{"formula": "CdZr₂Mo", "sg": "P4/mmm", "xc": "PET-OMat-S (machine-learned potential)", "formation energy from the elements [eV atom⁻¹]": -0.11}
{"formula": "cadmium hexafluorozirconate (CdZrF₆)", "sg": "R3̄", "xc": "DFT-PBEsol", "formation energy from the elements [eV atom⁻¹]": -3.16}
{"formula": "Sc₅Ru₄Ga", "sg": "P4/mmm", "xc": "DFT-PBEsol", "formation energy from the elements [eV atom⁻¹]": -0.57}
{"formula": "Ba₂ZrSnO₆", "sg": "P4/mmm", "xc": "DFT-PBEsol", "formation energy from the elements [eV atom⁻¹]": -2.90}
{"formula": "CdSc2S4", "sg": "R-3m", "xc": "r²SCAN+D3(BJ)", "formation energy from the elements [eV atom⁻¹]": -1.78}
{"formula": "CuAgB2S4", "sg": "I-4", "xc": "DFT (LDA)", "remark": "doubtful: it includes the strain energy of another functional's geometry", "formation energy from the elements [eV atom⁻¹]": -0.39}
{"formula": "Ba₂SrP₂O₈", "sg": "R3̄m", "xc": "DFT-PBEsol", "formation energy from the elements [eV atom⁻¹]": -3.01}
{"formula": "Ta₃CP", "sg": "Cmcm", "xc": "DFT-r2SCAN", "formation energy from the elements [eV atom⁻¹]": -0.76}
{"formula": "Ga₃NBi₂", "sg": "P4/mmm", "xc": "SCAN", "remark": "doubtful: it includes the strain energy of another functional's geometry", "formation energy from the elements [eV atom⁻¹]": 0.61}
{"formula": "CuCd₂ScTe₄", "sg": "Ama2", "xc": "PET-OMAD-S (machine-learned potential)", "formation energy from the elements [eV atom⁻¹]": -0.46}
{"formula": "MnCo₃Al₂", "sg": "P4/mmm", "xc": "OFR2", "remark": "doubtful: it includes the strain energy of another functional's geometry", "formation energy from the elements [eV atom⁻¹]": -0.43}
{"formula": "Nb₂MoAl", "sg": "Fm3̄m", "xc": "PET-OMat-S (machine-learned potential)", "formation energy from the elements [eV atom⁻¹]": -0.08}
{"formula": "CdZr₃C₂", "sg": "P6₃/mmc", "xc": "PET-OMat-S (machine-learned potential)", "formation energy from the elements [eV atom⁻¹]": -0.73}
{"formula": "BiVCl₆", "sg": "R3̄", "xc": "DFT-PBEsol", "formation energy from the elements [eV atom⁻¹]": -1.10}
{"formula": "HfTiZr₂Pt₂Si₆", "sg": "Cm", "xc": "DFT (LDA)", "remark": "doubtful: it includes the strain energy of another functional's geometry", "formation energy from the elements [eV atom⁻¹]": -0.69}
{"formula": "AgAuI4", "sg": "C2/m", "xc": "SOGGA11", "remark": "doubtful: it includes the strain energy of another functional's geometry", "formation energy from the elements [eV atom⁻¹]": 0.06}
{"formula": "MgCd₂SSe₂", "sg": "Cm", "xc": "optB86b-vdW", "remark": "doubtful: it includes the strain energy of another functional's geometry", "formation energy from the elements [eV atom⁻¹]": -0.85}
{"formula": "CoAgCu₂Al₆", "sg": "P3m1", "xc": "PET-OMat-S (machine-learned potential)", "formation energy from the elements [eV atom⁻¹]": -0.24}
{"formula": "LaSnAgN", "sg": "Cmcm", "xc": "DFT-PBEsol", "formation energy from the elements [eV atom⁻¹]": -0.27}
{"formula": "Ir₃Te₂", "sg": "R32", "xc": "WC", "remark": "doubtful: it includes the strain energy of another functional's geometry", "formation energy from the elements [eV atom⁻¹]": 0.21}
{"formula": "Pb2Sn2MgCdSe6", "sg": "C2", "xc": "DFT-HSE06", "remark": "doubtful: it includes the strain energy of another functional's geometry", "formation energy from the elements [eV atom⁻¹]": -0.64}
{"formula": "half-Heusler TiNiGe", "sg": "F4̄3m", "xc": "SCAN", "formation energy from the elements [eV atom⁻¹]": -0.82}
{"formula": "In₃Al₃P₅Sb", "sg": "P3m1", "xc": "DFT-HSE06", "remark": "doubtful: it includes the strain energy of another functional's geometry", "formation energy from the elements [eV atom⁻¹]": -0.40}
{"formula": "C22H25Br2NO2S2Ge", "sg": "P-1", "xc": "r²SCAN+D3(BJ)", "formation energy from the elements [eV atom⁻¹]": -0.13}
{"formula": "LiSnH", "sg": "P2₁/m", "xc": "PET-OMat-S (machine-learned potential)", "formation energy from the elements [eV atom⁻¹]": -0.13}
{"formula": "LaMg₂Si₂", "sg": "P3̄m1", "xc": "MS2", "formation energy from the elements [eV atom⁻¹]": -0.29}
{"formula": "Cd₂ZnSb₂", "sg": "P3m1", "xc": "PET-MAD-S 1.6 (machine-learned potential)", "formation energy from the elements [eV atom⁻¹]": -0.02}
{"formula": "BaY2S2", "sg": "I4/mmm", "xc": "SCAN", "remark": "doubtful: it includes the strain energy of another functional's geometry", "formation energy from the elements [eV atom⁻¹]": -1.54}
{"formula": "Al₄BAs₅", "sg": "I4̄m2", "xc": "DFT-r2SCAN", "formation energy from the elements [eV atom⁻¹]": -0.40}
{"formula": "Zr2C", "sg": "P-3m1", "xc": "TPSS", "remark": "doubtful: it includes the strain energy of another functional's geometry", "formation energy from the elements [eV atom⁻¹]": -0.71}
{"formula": "HRhS₂", "sg": "Pmn2₁", "xc": "RPA@r²SCAN", "formation energy from the elements [eV atom⁻¹]": -0.44}
{"formula": "K₃Rb₃H₄Cl₂", "sg": "C2", "xc": "r²SCAN+D4+SOC", "formation energy from the elements [eV atom⁻¹]": -0.93}